Calculations on SnGeSi in P3m1 (+1.2% uniaxial strain along [0001]) with optB88-vdW yield a density of states within about 0.2 eV of the Fermi energy of 0.056 states/eV per atom, a strain energy E_s of 1.295 meV atom⁻¹ and a longitudinal stress in uniaxial tension (+) or compression (−) of 1.279 GPa. Calculations on Rb₂SrBaBr₆ in P2₁/c, No. 14 with PBE yield an E_f of -2.1 eV per atom. With PBEsol, we obtain for Pt₂Ni₂GeSi₃ in Pm, No. 6 (+0.8% biaxial strain in the (100) plane) a volume of 14 Å³ per atom. Calculations on 1T-SnSSe with HSE06 yield a theoretical min. direct gap of 1.848 eV. Calculations on InScO3 in P63/mmc with r2SCAN+rVV10 yield a theoretical min. direct gap of 2.910 eV. With RPBE, we obtain for ZrVC₂ in R3̄m, No. 166 (remark: doubtful: it includes the strain energy of another functional's geometry) an E_f of -0.6 eV per atom. With rev-vdW-DF2, we obtain for ZrNbN₂ in P4/mmm, No. 123 (+1% uniaxial strain along [001]) a volume of 11 Å³ per atom. With SevenNet-l3i5 (machine-learned potential), we obtain for TiCuBi in P6₃/mmc, No. 194 (remark: doubtful: it relaxed to a cell whose proportions differ from the given one's by over 8%) an elastic stiffness c44 of 23.83 GPa and an isotropic Poisson ratio (VRH) of 0.459. With HSE06@PBE, we obtain for WSTe in R3m a theoretical bandgap energy of 1.0 eV. With GLLB-SC, we obtain for Al₂SeS in P6̄m2, No. 187 (+2.4% biaxial strain in the (0001) plane) a theoretical min. direct gap of 3.318 eV. With PBE, we obtain for LuInO3 in I4/mcm a volume of 13 Å³ per atom. Calculations on BVO in P4/nbm, No. 125 (+2.4% uniaxial strain along [100]) with B3LYP yield a theoretical bandgap energy of 2.7 eV.